1. InAlS2 in I4/mcm, no. 140: r²SCAN volume per atom 23 Å³/atom
2. Rh2H in R-3m: r²SCAN enthalpy of formation 0.1 eV/atom
3. Zn7(CN2)6(OH)F in Cm, no. 8, (010) surface: r2SCAN+rVV10 E_vac − E_VBM 5.9 eV
4. LaAg6Zn2In4 in Ibam: r²SCAN mass per unit volume 8.50 g cm⁻³, E_coh per atom 2.78 eV/atom, N(E_F) 0.39 per eV per atom
5. Cs3AsTe3 in P21/m: HSE06 computed VBM–CBM gap 1.4 eV
6. TaZn2Ga in P4/mmm, no. 123, (001) surface: r²SCAN surface energy 1.8 J/m2
7. RaBaCe2As4 in Imma, no. 74, temperature: 600, bands: hse06, carriers: holes, doping: 19: AMSET without the carriers' screening of phonons (r2SCAN's bands fitted to HSE06's, with spin-orbit coupling) Seebeck coefficient calculated with AMSET at 600 K and a hole concentration of 10¹⁹ cm⁻³ 512 μV K⁻¹, maximum p-type power factor at 600 K from AMSET 18.1 μW/(cm K²), doping-optimised p-type AMSET power factor along the most favourable axis at 600 K 19.1 μW/(cm K²), best-to-worst-axis S²σ ratio at 600 K from AMSET, at the hole concentration that maximises the best-axis S²σ 1.1, dimensionless figure of merit at 600 K, optimized over hole concentration, for an assumed phonon thermal conductivity 0.73
8. ZrIrIn in P-62m, no. 189: r²SCAN K_0 161 GPa